DFT results

GaInAlN3 in C2/m, #12
functional: DFT-PBEsol
heat of formation: -0.37 eV atom⁻¹